When a freestanding (101)-oriented tetragonal Hf0.5Zr0.5O2 (P42/nmc) thin film with a thickness of 5 cation layers (orientation referred to a 3.6 Å × 3.6 Å × 5.2 Å cell, cation planes alternately Hf and Zr, 4 surface O replaced 1:1 with NH per 45 Å² on each face) is calculated with r2SCAN on r2SCAN+rVV10 geometries (remark: not checked against measurements), the surface formation energy (mean of both faces, relative to the crystal and free NH3 and H2O at 0 K) is 2.88 J/m^2, the relative energy (references: monoclinic P21/c bulk, free NH3 and free H2O, 0 K) is 925.3 meV per cation, the polymorph energy of the bulk from which the slab was cut, measured from the monoclinic (P21/c) bulk is 114.1 meV per cation and the E(products) − E(reactants) per O replaced by NH when the bare slab reacts with NH3 and liberates H2O is 1.130 eV.
When a freestanding ZrO2 membrane with (001) faces and 6 cation layers, derived from the monoclinic P21/c polymorph (surface cell: 2 × 1, adsorbates: none) is calculated with one-shot HSE06 on r2SCAN+rVV10 orbitals and geometries (remark: not checked against measurements), the surface formation energy (mean of both faces) is 1.44 J/m^2 and the E_rel (reference: bulk monoclinic P21/c) is 401.1 meV per cation.
We ran one-shot HSE06 on r2SCAN+rVV10 orbitals and geometries on an unsupported (111) nanosheet comprising 5 cationic layers of c-HfO2 (Fm-3m) (at -1.5% biaxial strain, bare, held to its symmetry) (remark: not checked against measurements; keeps its phase only while its symmetry is held) and found that its surface formation energy (mean of both faces, relative to the equally strained crystal) is 0.83 J/m^2 and its ΔE vs. unstrained bulk m-phase (P21/c) is 474.4 meV per cation.
We ran r2SCAN+rVV10 on a wurtzite GaN (11-20) slab model (space group P63mc, 10 cation layers, no substrate) (each surface carrying 3 added H2O per 29 Å²) (remark: this method missed its lab check) and found that its surface formation energy (mean of both faces, relative to the crystal and free H2O at 0 K) is -1.14 J/m^2 and its [E(slab + n H2O) − E(bare slab) − n E(H2O)]/n is -1.982 eV.
When a freestanding MgO thin film with (210) surfaces and 14 cation layers derived from the Fm-3m rocksalt structure (before adsorption) is calculated with r2SCAN+rVV10 (remark: not checked against measurements), the surface formation energy (mean of both faces) is 2.06 J/m^2, the energy relative to the bulk rock salt (Fm-3m) phase is 360.0 meV per cation and the abs. face-to-face vacuum-level offset is 0.00 eV.
We ran r2SCAN+rVV10 on an isolated TiO2(100) slab of 8 cation layers cleaved from bulk anatase (I41/amd) (cell: 2×1, cell area: 72 Å², H2O uptake: 7 per face per cell) (remark: this method missed its lab check) and found that its surface formation energy (mean of both faces, relative to the crystal and free H2O at 0 K) is -0.56 J/m^2 and its [E(slab + n H2O) − E(bare slab) − n E(H2O)]/n is -0.978 eV.
When a wurtzite AlN (10-10) slab model (space group P63mc, 6 cation layers, no substrate) (cell: 2×1, cell area: 31 Å², NH3 uptake: 1 per face per cell) is calculated with r2SCAN on r2SCAN+rVV10 geometries (remark: not checked against measurements), the surface formation energy (mean of both faces, relative to the crystal and free NH3 at 0 K) is 1.14 J/m^2, the formation energy from bulk wurtzite (P63mc) and free NH3 molecules at 0 K is 182.6 meV per cation and the [E(slab + n NH3) − E(bare slab) − n E(NH3)]/n is -2.519 eV.